Calculated properties

According to HSE06 hybrid DFT, F on O's site in a stack of amorphous HfO2 between Ti3AlC(001) electrodes (8.6 Å from the electrode's outer plane at interface 1, in the amorphous HfO2, at a site bonded to 3 Hf, 7.2×10¹³ per cm²) (remark: one site in one model; run without spin) has an equilibrium defect charge state at the electrode's Fermi level of 1 e, a Bader electron transfer from the defect to the electrode of 0.12, a d_min of the F atom (bond to Hf) of 2.15 Å and a Q_Bader(F) of -0.82 e.

According to HSE06 hybrid DFT, oxygen vacancy in TiN(001)/m-HfO2(010)/TiN(001) stack with oxygen content raised by 7.5 atoms per nm² (10.0 Å from the electrode's outer plane at interface 1, in the monoclinic HfO2, at a site bonded to 3 Hf, 9.4×10¹³ per cm²) (remark: one site in one model; another charge is nearly as low) has an equilibrium defect charge state at the electrode's Fermi level of 1 e, a Bader electron transfer from the defect to the electrode of 0.37 and a closest Hf-Hf approach across the vacancy of 3.46 Å.

According to HSE06 hybrid DFT, an O vacancy in a stack of monoclinic HfO2(010) between Mo(110) electrodes (9.6 Å from the electrode's outer plane at interface 2, in the monoclinic HfO2, at a site bonded to 3 Hf, 9.4×10¹³ per cm²) (remark: one site in one model) has an equilibrium defect charge state at the electrode's Fermi level of 0.00 e, a Bader electron transfer from the defect to the electrode of 0.00 and a closest Hf-Hf approach across the vacancy of 3.29 Å.

According to LAK, N on O's site in a stack of monoclinic ZrO2(010) between TiN(001) electrodes (9.8 Å from the electrode's outer plane at interface 1, in the monoclinic ZrO2, at a site bonded to 3 Zr, 9.2×10¹³ per cm²) (remark: one site in one model) has an equilibrium defect charge state at the electrode's Fermi level of -1 e, a Bader electron transfer from the defect to the electrode of -0.35 and a Q_Bader(N) of -1.63 e.

According to r2SCAN meta-GGA, interstitial F in a stack of orthorhombic Hf0.5Zr0.5O2 between TiN(111) electrodes with 5.6 more O per nm² (7.9 Å from the electrode's outer plane at interface 1, in the orthorhombic Hf0.5Zr0.5O2, 6.3×10¹³ per cm²) (remark: one site in one model; the oxide holds a little charge at the Fermi level) has an equilibrium defect charge state at the electrode's Fermi level of -1 e.

At the r2SCAN meta-GGA level, an O vacancy in a stack of amorphous SiO2 between Ru(0001) electrodes with 1.1 more O per nm² (6.0 Å from the electrode's outer plane at interface 1, in the amorphous SiO2, at a site bonded to 2 Si, 10.5×10¹³ per cm²) (remark: one site in one model) shows an equilibrium defect charge state at the electrode's Fermi level of 0.00 e, a Bader electron transfer from the defect to the electrode of 0.00 and a closest Si-Si approach across the vacancy of 2.36 Å.

At the r2SCAN meta-GGA level, O_i in the Mo(110)/a-Al2O3/Mo(110) stack with 6.2 excess O per nm² (6.2 Å from the electrode's outer plane at interface 1, in the amorphous Al2O3, 8.9×10¹³ per cm²) (remark: one site in one model) shows an equilibrium defect charge state at the electrode's Fermi level of -2 e, a Bader electron transfer from the defect to the electrode of -0.86, a Q_Bader(O) of -1.72 e and a d_min of the O atom (bond to Al) of 1.73 Å.

At the LAK level, single missing O atom in a stack of amorphous SiO2 between two TaN(001) electrodes with 4.0 further O atoms per nm² (9.9 Å from the electrode's outer plane at interface 2, in the amorphous SiO2, at a site bonded to 2 Si, 8.0×10¹³ per cm²) (remark: one site in one model) shows an equilibrium defect charge state at the electrode's Fermi level of 0.00 e and a Bader electron transfer from the defect to the electrode of 0.03.

According to HSE06 hybrid DFT, N on O's site in a stack of monoclinic HfO2(001) between TaC(001) electrodes (9.1 Å from the electrode's outer plane at interface 1, in the monoclinic HfO2, at a site bonded to 3 Hf, 7.5×10¹³ per cm²) (remark: one site in one model) has an equilibrium defect charge state at the electrode's Fermi level of -1 e, a Bader electron transfer from the defect to the electrode of -0.36, a d_min of the N atom (bond to Hf) of 1.99 Å and a Q_Bader(N) of -1.71 e.

At the LAK level, the O site occupied by F in a stack of amorphous SiO2 between two W(110) contacts with an extra 1.8 O per nm² (9.6 Å from the electrode's outer plane at interface 1, in the amorphous SiO2, at a site bonded to 2 Si, 8.8×10¹³ per cm²) (remark: one site in one model; the defect moves or rebonds away from this site) shows an equilibrium defect charge state at the electrode's Fermi level of 0.00 e, a Bader electron transfer from the defect to the electrode of 0.00 and a Q_Bader(F) of -0.88 e.

According to LAK, interstitial H in a stack of monoclinic HfO2(010) between W(110) electrodes with 5.6 more O per nm² (10.4 Å from the electrode's outer plane at interface 1, in the monoclinic HfO2, 9.4×10¹³ per cm²) (remark: one site in one model; another charge is nearly as low) has an equilibrium defect charge state at the electrode's Fermi level of -1 e, a Bader electron transfer from the defect to the electrode of -0.43 and a Q_Bader(H) of -0.56 e.